Computed values

gas-phase reaction CF3CHO → CF3CO + H | a collision-limit estimate on PBE0-D3(BJ) with Lindemann falloff (remark: not checked against measurements) | log k upper limit (base 10, k in s⁻¹) at 300 °C and 100 Pa N₂ -17.1
5-layer stack of BN in Ab Bc Cb Ac Cb stacking, atomic planes listed from the bottom, A/B/C for anions and a/b/c for cations | optB86b-vdW (remark: not checked against measurements) | theoretical band gap 4.12 eV
H + Sr system (two neutral atoms in free space), different orbitals for different spins, lowest state found | scalar-relativistic r2SCAN (remark: spin-contaminated, so the true ground state's may differ) | N↑ − N↓ at 0.05 Å separation 1 | N↑ − N↓ at 0.07 Å separation 1
NiAl (space group Pm-3m), Al_Ni | PBEsol + dilute-defect thermodynamics (remark: not checked against measurements) | Arrhenius formation energy at 300 °C at exact stoichiometry 2.12 eV | effective formation energy at 300 °C with 0.2 at.% excess Al 0.79 eV | effective formation energy at 300 °C with 0.2 at.% excess Ni 2.79 eV
GaN, Nᵢ–Hᵢ center, charge +1, spin 1/2, about C1 symmetry, nucleus: Ga with 4 N at 1.95 to 1.97 Å, 2.91 Å from the atom with the most spin | r2SCAN on HSE06 geometries | nuclear quadrupole coupling constant (NQCC) of gallium-69 -3.88 MHz | spin-up minus spin-down electron count in the atom's Voronoi cell 0.001 electrons
amorphous Ta₂O₅ at a coverage of 4.7 OH/nm² after conversion of one O-H* site to O-Ru(CO)₃(tmm·H)* by Ru(tmm)(CO)₃ with no gaseous byproduct, reaction Ru(CO)3(tmm·H)* + H2 → RuH(CO)3(tmm·H)* + H* (with that H on an atom that held the fragment, and then RuC7H8O3 leaves to the gas), A = 1.27 nm² per cell | r2SCAN+rVV10 (remark: one patch of a glass that a learned potential made; the slab has a lower form) | H–O separation at the saddle point for the bond that forms 2.53 Å | Ru–H separation at the saddle point for the bond that forms 2.49 Å | H-H distance at the transition state, for a bond that the reaction breaks 0.75 Å | minimum possible magnitude of the transition state's imaginary frequency 202 cm^-1 | ZPE contribution to the energy of the transition state measured from the separated reactants 0.09 eV
HF-assisted Si(NH₂)₃-N(SiH₃)₂ + H2O reaction (aqueous Si–N cleavage, silicon nitride cluster model), 3 added explicit waters, c(etchant) = 1 mol/L, along the associative path | PBE0-D3(BJ)/SMD//B3LYP-D4 (remark: this method missed its lab check) | G_rel of the reactant complex (RC) at 25 °C, with the infinitely separated reactants set to zero -5.8 kJ/mol | free energy of the Si–O bond-forming transition state TS1 relative to the isolated reactants at 25 °C 29.5 kJ/mol | Gibbs free energy of the first intermediate (adduct) relative to the separated reactants at 25 °C -1.1 kJ/mol | ΔG(separated reactants → TS2) at 25 °C with 2 H transfers in TS2 6.7 kJ/mol | second-intermediate free energy referenced to the free reactants (adduct, 25 °C) 0.5 kJ/mol | Gibbs free energy of TS3 (2 H transfers) relative to the separated reactants at 25 °C 7.0 kJ/mol
second activated complex formed when an aqueous NH₂O⁻ ion cleaves the silicon–oxygen bond of the SiO₂ model compound Si(OH)₃-OSiH₃, 3 further explicit waters, etchant at 1 mol/L, associative path; at this point: Si-O breaks | B3LYP-D4/C-PCM | Si–O distance to the leaving group 2.321 Å | absolute value of the imaginary frequency 172 cm^-1
CoCl₂(10-14) surface, reaction Co(hfac)* + Cl* → Co vacancy + CoCl(hfac)(g) at a top Co atom (originally bonded to 5 Cl), surface area of 1.49 nm² per cell | RPBE//r2SCAN+rVV10 (remark: not checked against measurements) | desorption energy of the volatile etch product -0.31 eV
F at the coincidence interface of Rh(111) with N-terminated WC-type TaN(0001), substituting on the most compressed Rh site, one solute atom per 1.00 nm², matched at 16:13 surface cells, rotated by 13.9°, TaN strained by 1.5% and 1.5% | r²SCAN (remark: not checked against measurements; an idealized interface, with no sites tried inside the TaN) | energy change on moving the solute from a substitutional site in bulk Rh to the segregation site -0.36 eV
Cu (space group Fm-3m), (111) cleavage through a layer of substitutional La on Cu sites, 4.52 La atoms/nm² (1 per 4 primitive surface cells), charge-neutral supercell, cleaved between atomic layers 2.06 Å apart | RPBE on rescaled r2SCAN geometries (remark: not checked against measurements; the guests by themselves already part the crystal) | relaxed cleavage energy (sum over both faces) 1.07 J m-2
amorphous phase of InGaZnO₄ (270 K/ps quench), O atom (bonded to 1 In and 2 Ga at 1.87 to 2.23 Å), non-defective cell, melt-quench realization 1 | LAK on r2SCAN geometries (remark: such values missed their lab check; a learned potential made the glass) | ¹⁷O QCC (C_Q) 3.41 MHz
antipolar orthorhombic (Pbca) ZrO₂ co-doped with 3.12 cat.% Y and 3.12 cat.% Nb, fully relaxed, single Zr₃₀YNbO₆₄ SQS | r²SCAN (remark: not checked against measurements) | shortest lattice parameter of the pseudocubic cell 5.049 Å | intermediate pseudocubic lattice parameter 5.102 Å | max(apc, bpc, cpc) 5.271 Å
ruthenium (0001) surface (hcp) with one carbon adatom in each surface cell, surface unit cell of area 101 Å² | PBEsol + Boltzmann transport (remark: the same calculation in r2SCAN missed its lab check) | diffusivity of surface scattering, 1 - p (0 if perfectly specular) 0.413 | dρ/d(1/t) per surface in the thick-film limit 2.97 μΩ cm nm | diffuse surface scattering cross section per defect 38.4 Å² | Δ(ρt) relative to the clean surface, per defect per nm² 2.76 μΩ cm nm
Si₃Ge (space group P-4m2) in which Al replaces 0.694% of the Si atoms (2.5×10²⁰ cm⁻³), ordered alloy, periodic array of neutral dopants, site beside 2 Si and 2 Ge, at the undoped r2SCAN lattice, site symmetry mm2, no spin-orbit coupling | TASK on r2SCAN geometries (remark: not checked against measurements; another form is close in energy, and other methods may prefer it) | hole Fermi energy measured down from the top of the valence band 0.170 eV | depth of the Fermi level below the CBM 0.887 eV
an adlayer of SiCl on Si-terminated NiSi2(111), 1.15 nm² cell | rev-vdW-DF2 (remark: the surface itself rearranges) | WF at 6.9 per nm² 5.29 eV | mean Bader partial charge summed over each adsorbate, at 6.9 adsorbates per square nanometer 0.08 e | WF at 7.8 per nm² 5.26 eV | mean Bader partial charge summed over each adsorbate, at 7.8 adsorbates per square nanometer 0.05 e